Computed values

We ran AM05 on anhydrite (anhydrous calcium sulfate) (-2.4% biaxial strain in the (001) plane) and found that its hole effective mass mh* harmonically averaged over directions is 3.151 m_e.